Calculated properties

| Formula | Space group | Case | Theory | Remark | Isotropic component of the aluminum-27 hyperfine interaction [MHz] | Axial part b of the aluminum-27 hyperfine interaction (A∥ = A_iso + 2b) [MHz] |
|---|---|---|---|---|---|---|
| 2H-AlN | - | complex of a substitutional Ti impurity at the Al site and a substitutional Ge impurity at the Al site, charge -1, spin 1/2, about Cs symmetry, nucleus: Al with 4 N at 1.80 to 1.91 Å, 3.05 Å from the atom with the most spin, mean of 2 alike | HSE06 | the isotropic part lacks core polarization | -1.64 | 0.57 |
| alpha-Al2O3 | R-3c | vanadium (V, which isn't a vacancy) on Al's site, charge -1, spin 3/2, about C3 symmetry, nucleus: Al with 6 O at 1.80 to 2.00 Å, 3.23 Å from the atom with the most spin, mean of 3 alike | r²SCAN on HSE06 geometries | the isotropic part lacks core polarization | 4.00 | 0.60 |